Computed values

RbPd3O6 [Cm, monoclinic] / HSE06+D3 / volume per atom: 15.7 Å3/atom